| compound | space group | system | method | remark | result |
|---|---|---|---|---|---|
| TaCo3 | P63/mmc | - | r²SCAN | - | E_form -0.1 eV atom⁻¹ |
| orthorhombic Ca2CuNi2 | Immm, orthorhombic | - | r²SCAN | without LO-TO splitting | maximum zone-center phonon frequency (no LO-TO splitting) 226 cm⁻¹ |
| monoclinic C8H7NO2 | P21, monoclinic | - | r2SCAN+D3(BJ) | doubtful | hole effective mass m_h* harmonically averaged over directions 2.245 mₑ |
| tetragonal BiIn2S | P4/mmm, tetragonal | - | HSE | - | average DOS within approximately ±0.2 eV of the Fermi level 0.290 states/eV per atom; average electron speed at the Fermi level 10.95 10⁵ m/s |
| TaAg4 | C2/m | - | HSE | - | average DOS within approximately ±0.4 eV of the Fermi level 0.538 states/eV per atom |
| hexagonal AlDyZn | P-62m, hexagonal | - | GGA-PBEsol | - | crystal density 7.160 g/cc; average nearest-neighbor distance ⟨d_NN⟩ 2.773 Å; lattice parameter along the a axis 6.998 Å; lattice parameter c 4.181 Å; mean bond length between the Dy site and its 15 nearest neighbours 3.256 Å |
| Rb2TlAuH6 | Fm-3m | - | GGA-PBEsol | - | crystal density 6.415 g/cc; average nearest-neighbor distance ⟨d_NN⟩ 2.080 Å; lattice parameter along the a axis 8.429 Å |
| orthorhombic Ag3GeTe4 | Pmn21, orthorhombic | - | GGA-PBEsol | - | average DOS within approximately ±0.4 eV of the Fermi level 0.458 states/eV per atom |
| orthorhombic VGe2 (vanadium digermanide) | Pnma, orthorhombic | - | PET-MAD-S 1.6 (machine-learned potential) | - | atomic volume 15 Å³/atom |
| orthorhombic Ag5AlPd3 | Imm2, orthorhombic | under biaxial strain of +2.4% in the (010) plane | OFR2 | - | average DOS within approximately ±0.2 eV of the Fermi level 0.308 states/eV per atom |
| hexagonal CrLiO4Rb | P63, hexagonal | - | HSE | - | calculated minimum direct band gap 4.620 eV; Hill-averaged shear modulus G_H 15.92 GPa; Young's modulus E in the Hill approximation 40.44 GPa; elastic stiffness coefficient c11 45.08 GPa; elastic stiffness coefficient c12 18.67 GPa; elastic stiffness coefficient c13 19.02 GPa |
| HgPbMg2Te4 | C2/m | - | SG4 | - | E_form -0.5 eV atom⁻¹ |
| HgAsSb | P3m1 | -1% biaxial strain in the (0001) plane | r²SCAN | - | calculated energy gap 0.0 eV |
| monoclinic C6Cl4Ru2Te6 | C2/m, monoclinic | pressurized to 2 GPa | r2SCAN+rVV10 | - | hole effective mass m_h* harmonically averaged over directions 1.087 mₑ |
| orthorhombic AsIn4N2P | Pmm2, orthorhombic | pressurized to 1.5 GPa | rMS-RPBEl | - | atomic volume 21 Å³/atom |
| trigonal Hg2MgTe6Zn3 | P3m1, trigonal | - | PBEsol+D3(BJ) | - | calculated minimum direct band gap 0.247 eV |